Simulation summary

Crystal & Symmetry & Case & Functional & Remark & Result \\
\hline
clean Si0.25Ge0.75(001)-2×1 & - & band of the umbrella of SiH3 bonded to Si (one mode per cell) at the reacting site after the step Si2H6(g) → Si2H5* + H* (at the two atoms of one dimer (bare Si and bare Si)), 2.5 nm² cell & GGA-PBEsol & not checked against measurements; the product may have lower forms; rough, from few k-points & IR intensity per cell summed over both in-plane directions 500 km/mol \\
Ru & P6$_{3}$/mmc & O interstitial migration, at the top of the highest barrier on the 3D diffusion pathway, 3 Ru neighboring O & r²SCAN & - & lower vibrational energy ħω of O perpendicular to the migration path (host atoms fixed) 84 meV; ħω of O (stiffer of two modes perpendicular to the path, fixed host) 85 meV \\
low-density a-InGaZnO$_{4}$ model with ρ = 5.53 g·cm⁻³ & - & H atom (of a hydroxyl; nearest O at 0.979 and 2.02 Å; its O has Ga at 1.92 Å (which has 5 O), Zn at 2.09 Å (4 O), Zn at 2.13 Å (4 O)) at interstitial H (charge +1; as a hydroxyl; nearest metals Zn at 2.4 Å, Zn at 2.4 Å, Zn at 2.4 Å, Ga at 2.4 Å and In at 2.7 Å) & HSE06 on r2SCAN geometries & such values missed their lab check, which had only other elements; a learned potential made the glass & ²H quadrupole coupling constant C_Q 0.255 MHz; asymmetry parameter η of the electric field gradient tensor 0.05 \\
amorphous TiO$_{2}$ surface bearing 4.1 OH groups per nm² & - & reaction MoCl5 → MoCl4* + Cl* at a full inhibitor layer of (dimethylamino)trimethylsilane (bound by SiMe3(NMe2) + H* → SiC3H9* + C2H7N; 3.4 per nm²), less one molecule per cell,, 10 Pa gas pressure, 1.46 nm² cell & transition-state theory on rev-vdW-DF2//r2SCAN+rVV10 & not checked against measurements; from a constrained structure, not a true saddle; one patch of a glass that a learned potential made; with estimated vibrations & log10[k(400 °C)/s⁻¹] for the adsorbed precursor state reacting 11.4 \\
AlN & - & Si at the N position (SiN), using elemental reference phases for the atomic chemical potentials & HSE & an unsure finite-size correction; not checked against measurements & defect formation energy of the +5 charge state for E$_{F}$ at the valence band edge 0.47 eV \\
wurtzite AlN alloyed with Sc at 25% of the cation sites & - & 0 GPa, one Al$_{36}$Sc$_{12}$N$_{48}$ quasirandom supercell, spatially uniform +P to −P switching through P6_3/mmc & r2SCAN+rVV10 & - & ferroelectric polarization P$_{s}$ along c, half of the total reversal 2P_s 116.9 μC cm⁻²; average displacement of the anions with respect to the cations 1.090 Å; path-averaged dynamical charge of the anion -3.00 e \\
gas-phase reaction IrCp(cod) + NH3 → Ir(NH2)(cod) + CpH & - & cod: 1,5-cyclooctadiene & PBE0-D3(BJ)//ωB97M-V & not checked against measurements; the saddle lies below the separated products; the barrier from the reactants' complex may be much higher & apparent enthalpy barrier of the single step at 298 K, relative to infinitely separated reactants 127.4 kJ/mol \\
hole-induced peroxide defect (self-trapped holes, net charge +2) in amorphous In-Ga-Zn oxide of atomic ratio In:Ga:Zn = 5:1:3 & - & on atoms within a few Å of an O site at the top of the valence band, originally bonded to Zn at 1.89 Å, In at 2.07 Å, In at 2.24 Å, In at 2.24 Å, Fermi level at the conduction band minimum, against the perfect film & HISS & a learned potential made the glass; not checked against measurements, and a related check on crystals missed; one site in one model & energy required to form the defect in charge state +2 3.32 eV \\
monoclinic ZrO$_{2}$ & P2$_{1}$/c & Ir at the Zr position (IrZr), most stable geometry for each charge state & HSE & the spin is unsure; the supercell may bias an open shell's anisotropy; not checked against measurements & minimum principal component of the elastic dipole tensor, charge state +1, Fermi level at the valence band maximum (positive for expansion) -11.3 eV; P$_{2}$ (principal elastic dipole components ordered P$_{1}$ ≤ P$_{2}$ ≤ P$_{3}$, positive = expansive), q = +1, E$_{F}$ = E$_{VBM}$ -1.5 eV; P$_{1}$ in the +1 charge state for E$_{F}$ = E$_{v}$ (elastic dipole principal values ordered P$_{1}$ ≥ P$_{2}$ ≥ P$_{3}$, positive for dilatation of the crystal) 6.1 eV \\
CH$_{3}$CCCCH$_{3}$ adsorbate on the Co/Si-terminated CoSi$_{2}$(110) facet & - & - & RPBE//rev-vdW-DF2 & the same calculation in rev-vdW-DF2 missed its lab check & E$_{f}$ (vs. CH$_{4}$(g), H$_{2}$(g)) 6.29 eV \\
gaseous MoOCl2(AsH3) & - & name: (arsine)dichlorooxomolybdenum & ωB97M-V//ωB97X-D3(BJ) & not checked against measurements; a ground state's spin is unsure & adiabatic electron affinity (EA_a) 1.84 eV \\
SiO$_{2}$(101) (α-cristobalite, single SiOH: 4.9 nm⁻²) & - & surface O atom (bonded to Si, and to Mo of the adsorbate; 0.3 Å below the adsorbate-free surface's top heavy atom) beside the adsorbed product of the step O-MoCl4* + BEt3 → O-MoEtCl3* + BEt2Cl (earlier: MoCl5 binds at O-H and loses Cl as HCl), at a coverage of 0.61/nm² & r2SCAN ΔSCF on r2SCAN+rVV10 geometries & its lab check passed, but had no case like this; the product may have lower forms & O 1s core ionization energy (relative to the vacuum level of the surface with no adsorbate, calibrated using one experimental peak) 538.12 eV; ΔE$_{B}$(O 1s) relative to the substrate line 0.15 eV; O 1s initial-state shift vs. the substrate line 1.37 eV; final-state term of ΔE$_{B}$(O 1s) relative to the substrate peak -1.22 eV \\
otherwise clean Si$_{0.75}$Ge$_{0.25}$(001)(2×1) of an unrelaxed epilayer lattice-locked to silicon, −1.0% biaxial strain & - & reaction Cl* + H* → HCl(g) (recombinative desorption) at neighbouring atoms of two dimers in one row (Ge-Cl and Ge-H), 2.36 nm² slab cell & rev-vdW-DF2//r2SCAN+rVV10 & not checked against measurements; one random arrangement of the alloy & reaction energy to the separated products 1.45 eV; reaction energy with products still adsorbed 1.04 eV; energy of desorption of the gaseous product 0.42 eV \\
aqueous-phase Ge(GeH$_{3}$)$_{3}$-H & - & reactant, before attack at the bond written as a dash & ωB97M-V/SMD//B3LYP-D4 & - & bond order (Wiberg) of the Ge–H linkage to the departing fragment 0.96; intrinsic atomic orbital partial charge on the central germanium atom 0.02 e; IAO atomic charge on the departing H atom -0.07 e; HOMO eigenvalue -9.278 eV; LUMO energy (may be a diffuse state) 1.232 eV \\
beta-Ga$_{2}$O$_{3}$ & C2/m & C–C defect pair (CO–CO), charge -1, spin 1/2, on the O site with 3 Ga at a mean 1.87 Å and the O site with 3 Ga at a mean 1.87 Å, about C2h symmetry, nucleus: O with 3 Ga at 1.83 to 1.95 Å, 3.13 Å from the atom with the most spin, mean of 4 alike & PBEsol on HSE06 geometries & - & a$_{iso}$(¹⁷O) -12.3 MHz; b(¹⁷O) in A∥ = a + 2b -3.41 MHz; quadrupolar coupling constant χ of oxygen-17 6.62 MHz; Voronoi atomic spin population ρ 0.022 electrons \\
Cl substituting for Co at the coincidence interface between O-terminated α-quartz SiO$_{2}$(0001) and B20 CoSi(001) & - & substituting for Co 0.7 Å from the interface plane, towards the SiO2, one solute atom per 1.54 nm², matched at 8:7 surface cells, rotated by 0°, SiO2 strained by 2.9% and 1.8% & r²SCAN & not checked against measurements; an idealized interface, with no sites tried inside the SiO2; the partner has distorted; the host has moments that may be an artifact; the interface was relaxed in a higher electronic state; the solute relaxes over 1 Å off that site & energy change on moving the solute from a substitutional site in bulk CoSi to the segregation site -6.52 eV \\